Compound; Space group; Theory; Remark; Energy of mixing from SrLaVO4 and BaLaVO4 in the Cmcm structure [meV/atom]
BaLa2O8SrV2; Amm2, No. 38; MACE-MPA-0 (machine-learned potential); doubtful: the cell and its end members may not have kept one structure; 4.188